Calculated properties

- decomposition of SiClN(C(CH3)(NCH(CH3)2))(CH(CH3)2)* into SiN(C(CH3)(NCH(CH3)2))(CH(CH3)2)* and Cl* on the Ni/Si termination of NiSi(010) (b < a < c axis convention): harmonic transition-state theory on RPBE//rev-vdW-DF2 (remark: may include a sideways shift of the top layer, which this method favours) log10 of the rate constant of the forward reaction in s⁻¹ at 200 °C 5.9, log10 of the rate constant of the forward reaction in s⁻¹ at 300 °C 7.1, log10 of the rate constant of the forward reaction in s⁻¹ at 400 °C 7.9
- the reaction CH3C(O)2CHC(CH)O* + O* → CH3C(O)2CHC(C)O* + OH* on Rh(100): harmonic transition-state theory on rev-vdW-DF2 (remark: this method missed its lab check on barriers) log₁₀(k1/s⁻¹), forward step, per site with θ = 1 for each adsorbed reactant, T = 200 °C 2.5, log₁₀(k1/s⁻¹), forward step, per site with θ = 1 for each adsorbed reactant, T = 300 °C 4.3, log₁₀(k1/s⁻¹), forward step, per site with θ = 1 for each adsorbed reactant, T = 400 °C 5.5, log10 of the reverse rate constant in s⁻¹ at 300 °C, per site at unit coverages 3.3
- dissociation of adsorbed CH3CH(CH3)OH to adsorbed CH3CH(CH2)OH and H on Mo(110) with 2.3 preadsorbed acetylacetonate ligands per nm², 1.75 nm² cell, acac: acetylacetonate: harmonic transition-state theory on RPBE//rev-vdW-DF2 (remark: the layer has a lower arrangement that the search missed; may be too fast, as any rise to the separated fragments isn't counted; the reactant is unbound in this method, so this means little) log10 of the rate constant of the forward reaction in s⁻¹ at 200 °C 4.2, log10 of the rate constant of the forward reaction in s⁻¹ at 300 °C 5.7, log10 of the rate constant of the forward reaction in s⁻¹ at 400 °C 6.8
- CH3OH(ads) → CH3O(ads) + H(ads) on Me-amd-precovered (2.5 nm⁻²) Ir(111), 1.61 nm² cell, Me-amd: N,N'-dimethylacetamidinate: harmonic transition-state theory on rev-vdW-DF2 (remark: this method missed its lab check on clean surfaces' barriers) log10 of the rate constant of the forward reaction in s⁻¹ at 200 °C 6.1, log10 of the rate constant of the forward reaction in s⁻¹ at 300 °C 7.0, log10 of the rate constant of the forward reaction in s⁻¹ at 400 °C 7.7, log10 of the reverse rate constant in s⁻¹ at 300 °C, per site at unit coverages 8.8
- the reaction Ru(tmm)(CO)3* → Ru(tmm)(CO)2* + CO* on Ru(10-15) precovered with 8.9 NH per nm², 1.69 nm² cell, tmm: trimethylenemethane: harmonic transition-state theory on r2SCAN+rVV10//rev-vdW-DF2 (remark: the same calculation in rev-vdW-DF2 missed its lab check on clean surfaces' barriers; may be too fast, as any rise to the separated fragments isn't counted) log10 of the rate constant of the forward reaction in s⁻¹ at 200 °C 11.8, log10 of the rate constant of the forward reaction in s⁻¹ at 300 °C 12.0, log10 of the rate constant of the forward reaction in s⁻¹ at 400 °C 12.1, decadic logarithm of the reactive sticking coefficient at 300 °C in the absence of blocking by the layer 0.0
- reaction Al(CH3CH(CH2)CH3)2(MeCp)* → Al(CH3CH(CH2)CH3)2* + (MeCp)* on Al-terminated D023-ZrAl3(110): harmonic transition-state theory on rev-vdW-DF2 (remark: this method missed its lab check on barriers) log10 of the rate constant of the forward reaction in s⁻¹ at 200 °C 12.0, log10 of the rate constant of the forward reaction in s⁻¹ at 300 °C 12.3, log10 of the rate constant of the forward reaction in s⁻¹ at 400 °C 12.5, log10 of the reverse rate constant in s⁻¹ at 300 °C, per site at unit coverages 4.8, log10 of the reactive sticking coefficient at 300 °C 0.0
- reaction Ru(Me-amd)* + H* → Ru* + HMe-amd* on Al/Ru-terminated RuAl(110), HMe-amd: N,N'-dimethylacetamidine, Me-amd: N,N'-dimethylacetamidinate: harmonic transition-state theory on optB88-vdW//rev-vdW-DF2 (remark: the same calculation in rev-vdW-DF2 missed its lab check on barriers; the saddle is only one stage's, and another may be higher; DFT didn't follow the whole path) log₁₀(k1/s⁻¹), forward step, per site with θ = 1 for each adsorbed reactant, T = 200 °C -8.3, log₁₀(k1/s⁻¹), forward step, per site with θ = 1 for each adsorbed reactant, T = 300 °C -4.9, log₁₀(k1/s⁻¹), forward step, per site with θ = 1 for each adsorbed reactant, T = 400 °C -2.5, log10 of the reverse rate constant in s⁻¹ at 300 °C, per site at unit coverages 3.3
- the reaction CH3CHCH2* → CH3CCH2* + H* on Al-terminated NiAl(100): harmonic transition-state theory on rev-vdW-DF2 (remark: this method missed its lab check on barriers) log10 of the rate constant of the forward reaction in s⁻¹ at 200 °C 2.7, log10 of the rate constant of the forward reaction in s⁻¹ at 300 °C 4.6, log10 of the rate constant of the forward reaction in s⁻¹ at 400 °C 5.9, log10 of the reverse rate constant in s⁻¹ at 300 °C, per site at unit coverages 4.2, log10 of the reactive sticking coefficient at 300 °C 0.0